First-principles data

- CoP3 skutterudite, +1.5% (111) biaxial strain: DFT (PBE) (remark: doubtful) D(E) averaged from about 0.4 eV below to about 0.4 eV above EF 0.053 states/eV per atom